Calculated properties

formula  case  theory  remark  mean polar displacement of Ti along a [Å]  mean polar displacement of Ti along b [Å]  mean polar displacement of Ti along c [Å]
rutile cell of 16 TiO2 formula units with substitution of 1 B for Ti and 1 F for O  lowest-energy configuration found, relaxed to zero stress, space group P1, parent rutile axes with a ≤ b  LDA  not checked against measurements; the rutile cell can't hold a distortion that may lower it; undoped rutile TiO2 comes out much too soft; includes local shifts around the defects  0.000  0.026  0.017